Computed values

compound; system; method; remark; result
a Si dangling bond (backed by two Si and one O) near the interface of SiO2 on Si(001); 1.2 Å into the Si from interface 1, total charge 0, reaction: Si-H + H′2 → Si-H′ + HH′; r²SCAN; "one path at one site in one model; the same calculation in HSE06 missed its lab check"; "relative energy of the initial configuration (zero: neutral passivated defect alone + gaseous H2) -0.03 eV; energy at the top of the reaction barrier, taking the isolated uncharged passivated site plus H2 in vacuum as zero 2.04 eV; final-state energy relative to the isolated neutral passivated site and gas-phase H2 0.59 eV"
near-interface N dangling bond back-bonded to two Al and one Ga for Si3N4 on polar Al0.25Ga0.75N faces; 0.8 Å into the Al0.25Ga0.75N from interface 2, the N face, (000-1), of Al0.25Ga0.75N against Si3N4, total charge 0, reaction: N-H + H′2 → N-H′ + HH′; r²SCAN; "one path at one site in one model; an end point may not be fully relaxed; not checked against measurements"; relative energy of the initial configuration (zero: neutral passivated defect alone + gaseous H2) 0.35 eV
dangling bond on an N atom bonded to three Ga, near Si3N4/polar-GaN interfaces; 0.8 Å into the GaN from interface 2, the N face, (000-1), of GaN against Si3N4, total charge 0, reaction: N-H + H′2 → N-H′ + HH′; HSE; "one path at one site in one model; not checked against measurements"; "relative energy of the initial configuration (zero: neutral passivated defect alone + gaseous H2) 0.21 eV; final-state energy relative to the isolated neutral passivated site and gas-phase H2 0.21 eV"
Si dangling bond back-bonded to three O atoms near the interface of SiO2 on Si0.75Ge0.25(001) strained to Si; 3.6 Å into the amorphous SiO2 from interface 2, total charge 0, reaction: Si-H + H′2 → Si-H′ + HH′; HSE; "one path at one site in one model; this method missed its lab check"; "relative energy of the initial configuration (zero: neutral passivated defect alone + gaseous H2) 0.37 eV; energy at the top of the reaction barrier, taking the isolated uncharged passivated site plus H2 in vacuum as zero 2.72 eV; final-state energy relative to the isolated neutral passivated site and gas-phase H2 0.02 eV"